First-principles data

| crystal | space group | case | method | nearest-neighbour distance of Be in the bulk, charge state 0 [Å] | Löwdin atomic charge on Be in the bulk (q = 0) [e] | V_rel in bulk (charge state 0) [Å³] |
|---|---|---|---|---|---|---|
| gallium antimonide GaSb | F4̄3m, #216 | Be_i at the Sb-terminated core of the 90° Shockley partial, Burgers vector 1/6⟨112⟩, line along ⟨110⟩, glide plane (111), core structure: glide set, with the double-period reconstruction, one defect per 17.3 Å of line | r²SCAN | 2.46 | 1.31 | 4.2 |